Calculated properties

[r²SCAN] WMo₂ReS₈ (Pmm2): electronic density of states near the Fermi level (within about 0.4 eV) = 0.225 states/eV per atom